First-principles data

rev-vdW-DF2 run on the reaction Co(C2H4)* → Co* + C2H4* on Co(0001) (remark: the saddle has no imaginary mode on a rigid slab) finished: Co-C distance in the transition state (breaking bond) = 2.86 Å, net Bader charge on the adsorbate in the transition state = -0.28 e, zero-point correction to the forward barrier = -0.05 eV
DD-r2SCAN run on AlN, Ti_Al-C_N, ground-state configuration in each charge state (remark: not checked against measurements) finished: lowest principal value of the elastic dipole (positive if it expands the crystal) (charge +1, Fermi level at the valence band top) = 7.9 eV, middle principal value of the elastic dipole (positive if it expands the crystal) (charge +1, Fermi level at the valence band top) = 8.2 eV, highest principal value of the elastic dipole (positive if it expands the crystal) (charge +1, Fermi level at the valence band top) = 8.2 eV
r²SCAN run on amorphous mixed oxide of indium, gallium and zinc in the atomic proportions 5:1:3, Zn atom (bonded to 4 O; 3.73 Å from the defect) at an O vacancy holding one H (charge +1; as H on metal; the missing O was bonded to 2 In, 1 Ga and 1 Zn; nearest metals In at 2.0 Å, In at 2.2 Å, Zn at 2.5 Å, Ga at 2.8 Å and Zn at 3.6 Å) (remark: not checked against measurements; a learned potential made the glass; the structure isn't a minimum in HSE06; without the cell's charged background, about 0.2 eV higher per unit of positive charge; with the core hole its sign may differ) finished: initial-state Zn 1s binding-energy shift (relative to its element's mean in the defect-free film) = 0.18 eV, initial-state Zn 1s binding-energy shift (relative to the same atom without the defect) = -0.01 eV
r2SCAN+rVV10 run on freestanding Hf₀.₅Zr₀.₅O₂ membrane with (112) faces and 8 cation layers, derived from the tetragonal P42/nmc polymorph, top and bottom each with 3 replacement(s) of one O by 2 F per 37 Å² cell, alternating atomic layers of Hf and Zr, (hkl) in the 3.6 × 3.6 × 5.2 Å setting (remark: not checked against measurements; the film left that phase as it relaxed, and what it became depends on the search) finished: mean bond length in cation layer 1 (counted from the surface, mean of both faces) = 2.050 Å, mean bond length in cation layer 2 (counted from the surface, mean of both faces) = 2.132 Å, mean bond length in cation layer 3 (counted from the surface, mean of both faces) = 2.171 Å, mean bond length in cation layer 4 (counted from the surface, mean of both faces) = 2.101 Å